DFT results

Within r2SCAN+U, Mg30NiFeO32 (space group P4/mmm) is found to have a constant-volume specific heat capacity at 298 K of 0.870 J/(g K).
Sr2PdTeO6 (space group C2/m) was studied in DFT (r2SCAN), where its max. polar LO freq. equals 729 cm^-1.